Crystal; Space group; Case; Theory; Remark; Result
bismuth orthosilicate; I-43d, No. 220; Cr-on-Si substitution, 1 in every 6 substituted; PBEsol; -; "net spin moment of the cell 2 μB; largest spin moment on one atom 1.708 μB"
pyrite-type tin dioxide; Pa-3, No. 205; Mo-on-Sn substitution, 25% Mo-doped; BEEF-vdW; -; "net spin moment of the cell 1.984 μB; largest spin moment on one atom 1.618 μB"
rocksaline MgMoN2; -; Mn-on-Mg substitution, 12.5% Mn-doped; r2SCAN+rVV10; -; "net spin moment of the cell 5 μB; largest spin moment on one atom 4.107 μB"
α-TeO2; P41212; Li substituting for Te, 6.25% Li; r2SCAN; -; "net spin moment of the cell 1 μB; largest spin moment on one atom 0.182 μB"
OsO2Cl2; -; I substituting for Cl in a sheet, 1 in 8; HISS; doubtful; "net spin moment of the cell 7.5 μB; largest spin moment on one atom 0.977 μB"
Cd3SnTe4; I-42m, No. 121; neutral vacancy on the Sn sublattice, 32 atoms per supercell; vdW-DF2; doubtful; net spin moment of the cell 0.000 μB
orthorhombic CuGeO3; Pmma; Zn substituting for Cu, 1 in 6; r2SCAN+rVV10; "not the ground state; doubtful"; net spin moment of the cell 5 μB
Sn2TiO4; P4_2/mbc, No. 135; As-on-Sn substitution, 1 in every 8 substituted; PBEsol; doubtful; net spin moment of the cell 0.933 μB